Compound & Symmetry & System & Functional & Remark & Result \\
\hline
KLiMg3O4 & Cm & - & r2SCAN & - & hole mass (harmonic mean over directions) 3.226 m_e \\
ClNdO4Sb2 & P4/mmm & - & BEEF-vdW & - & calculated band gap 0.36 eV \\
C8H18N2O4 & C2/m & under 6 GPa pressure & HSE06+D3(BJ) & without LO-TO splitting & highest zone-center phonon frequency 3233 cm-1 \\
CPbZr2 MAX phase & - & - & PBEsol & - & formation energy -0.77 eV/atom \\
ZrPt4S7Se3 & P3m1 & -0.8% biaxial strain in the (0001) plane & GFN1-xTB (tight binding) & - & calculated band gap 0.27 eV \\
Cu4HfMg & F-43m & - & PBEsol & - & density of states within about 0.2 eV of the Fermi level 0.354 states/eV per atom \\
SSeSnZn & P3m1 & biaxially strained by +3% in the (0001) plane & r2SCAN+rVV10 & - & lattice constant a 3.973 Å; lattice constant c 15.49 Å; density 4.627 g/cm³; mean distance to the nearest neighbour 2.518 Å; shortest distance from Se to its first shell of neighbours 2.726 Å; longest distance from Se to its first shell of neighbours 2.729 Å \\
As3SbSe6 & P21/m & uniaxial [100] strain of -1.6% & HSE06+D3 & - & lattice constant a 11.39 Å; lattice constant b 3.791 Å; lattice constant c 12.18 Å; density 5.389 g/cm³; mean distance to the nearest neighbour 2.499 Å; shortest distance from Sb to its first shell of neighbours 2.653 Å \\